According to r2SCAN, Ir (Fm-3m) (in tension along [211], other stresses relaxed) has a length of the most stretched Ir–Ir bond at 0% tensile strain of 2.718 Å, a length of the most stretched Ir–Ir bond at 1% tensile strain of 2.736 Å, a length of the most stretched Ir–Ir bond at 2.5% tensile strain of 2.765 Å and a length of the most stretched Ir–Ir bond at 5% tensile strain of 2.813 Å.